Simulation summary

La3Ni [Pnma], (100) surface, film 10.5 angstroms in thickness by PBEsol → calculated electronic band gap 0.00 eV
Hf2RuSi2 [C2/m], neutral hafnium-site vacancy (16-fold site), 30 atoms per supercell, pure elements as reference by HSE06 (remark: doubtful: it includes the strain energy of another functional's geometry) → formation energy 4.26 eV
As6BaSr8 [R-3], neutral strontium-site vacancy (12-fold site), 30-atom simulation cell by HSE06 → calculated widest band gap in the vicinity of the Fermi level 1.196 eV, calculated highest occupied to lowest unoccupied eigenvalue gap 0.000 eV
InSbSn [P63mc] by PBEsol → formation energy -0.01 eV atom⁻¹